Crystal  Symmetry  Functional  Result
Ti2Zn3Rh3  No. 69  GGA-PBEsol  mean nearest-neighbour (NN) distance of zinc for a coordination number of 12 2.725 Å
ordered Mg1.5Zn0.5Cd3In3  No. 1  GGA-PBEsol  mean nearest-neighbour (NN) distance of zinc for a coordination number of 12 3.105 Å
Ni3ZnPt2  No. 12  GGA-PBE  mean nearest-neighbour (NN) distance of zinc for a coordination number of 12 2.630 Å; mean nearest-neighbour (NN) distance of platinum for a coordination number of 12 2.645 Å